At the DFT-r2SCAN level, a Zn atom (bonded to 5 O; 3.90 Å from the defect) at an O vacancy (charge 0; the missing O was bonded to 1 In, 1 Ga and 1 Zn; nearest metals Zn at 1.6 Å, Ga at 1.9 Å, In at 1.9 Å, Ga at 2.6 Å and Ga at 3.0 Å) in amorphous InGaZnO₄ (remark: not checked against measurements; a learned potential made the glass; with the core hole its sign may differ) shows an initial-state Zn 1s binding-energy shift (relative to its element's mean in the defect-free film) of -0.36 eV and an initial-state Zn 1s binding-energy shift (relative to the same atom without the defect) of -0.08 eV.